Calculated properties

According to optB86b-vdW, Sn3S2Cl2 [C2/m] has a net magnetic moment μ of 0.00 μ_B/atom. According to DFT-r2SCAN, Sc2Zr2Co2In5 [P2/m, no. 10] has a net magnetic moment μ of 0.00 μ_B/atom. At the DFT-r2SCAN level, ordered YMg0.75Zn0.25 [Im-3m, no. 229] shows a net magnetic moment μ of 0.13 μ_B/atom. At the DFT-r2SCAN level, Sc3NiSi3 [C2/m, no. 12] shows a net magnetic moment μ of 0.00 μ_B/atom. At the r2SCAN+U level, NiSeO4 [Cmcm, no. 63] shows a net magnetic moment μ of 0.00 μ_B/atom. According to DFT-r2SCAN, KCu2TaSe4 [Ama2, no. 40] has a net magnetic moment μ of 0.00 μ_B/atom. At the DFT-r2SCAN level, Ho2Ni5B4 [C2/m] (remark: 4f moments left out) shows a net magnetic moment μ of 0.00 μ_B/atom. According to DFT-r2SCAN, Ba3Pd4Sb4 [C2/m] has a net magnetic moment μ of 0.00 μ_B/atom. According to DFT-r2SCAN, Th2SbN2 [I4/mmm, no. 139] has a net magnetic moment μ of 0.00 μ_B/atom. According to DFT-r2SCAN, PbMnO(BO3) [Pnma, no. 62] has a net magnetic moment μ of 0.57 μ_B/atom. According to DFT-r2SCAN, ZnGaAlTe4 [I-4, no. 82] has a net magnetic moment μ of 0.00 μ_B/atom. At the DFT-r2SCAN level, Nd2Rh3Al9 [Cmcm] (remark: 4f moments left out) shows a net magnetic moment μ of 0.00 μ_B/atom. At the DFT-r2SCAN level, Hf2TaGe2 [P4/mbm] shows a net magnetic moment μ of 0.00 μ_B/atom. At the r2SCAN+rVV10 level, HgIn4Te3 [C2/m] shows a net magnetic moment μ of 0.00 μ_B/atom. According to r2SCAN+rVV10, Ac3SnSe2 [P-3m1, no. 164] has a net magnetic moment μ of 0.00 μ_B/atom. At the DFT-r2SCAN level, Ho2Pt6B [R-3m] (remark: 4f moments left out) shows a net magnetic moment μ of 0.00 μ_B/atom.